Q: What does r2SCAN+rVV10 give for the removal of one surface atom as NH3(g) on GaN(0001) with 75% of the surface Ga atoms terminated by NH2 and 25% by NH3, after adsorption of 1.0 HF/nm² (A = 1.05 nm² per surface cell) (remark: not checked against measurements; an upper bound; the polar slab has an unscreened field)?
A: The ΔE_rem (minimum over sites found, any ligands supplied by the surface) is 0.35 eV.

Q: What does LAK on r2SCAN geometries give for an O atom (bonded to 4 Zn; 3.05 Å from the defect) at an O vacancy holding one H (charge +1; as H on metal; the missing O was bonded to 1 Ga and 3 Zn; nearest metals Zn at 1.9 Å, Ga at 2.0 Å, Zn at 2.0 Å, Zn at 2.4 Å and Zn at 3.1 Å) in amorphous oxide of Ga and Zn in the atomic ratio 1:5 (remark: such values missed their lab check; a learned potential made the glass)?
A: The nuclear quadrupole coupling constant C_Q of ¹⁷O is -1.74 MHz.